Computed values

Compound, Functional, Remark, Rate per path of exchange with a surface atom (25 °C) [s⁻¹], Rate per path of exchange with a surface atom (100 °C) [s⁻¹], Rate per path of exchange with a surface atom (250 °C) [s⁻¹], Rate per path of exchange with a surface atom (400 °C) [s⁻¹]
single Ru adatom on Cu(111) with Ge in a quarter of its top layer, transition-state theory on PBEsol with r2SCAN+rVV10's prefactor, "not checked against measurements; functionals disagree on its spin; the added element's arrangement is assumed; the prefactor is assumed, and may be tenfold off", 4.3e+06, 6.3e+07, 1.4e+09, 7.4e+09